Computed values

- Ge3Si3N8 [Pm], -1.6% biaxial strain in the (001) plane: r²SCAN (remark: doubtful) strain energy Es 8.155 meV atom⁻¹